{"formula": "B2 CoGa", "sg": "Pm-3m, No. 221", "case": "(1 1 0) face, 12.2 Å film", "xc": "r2SCAN+rVV10", "WF [eV]": 4.96}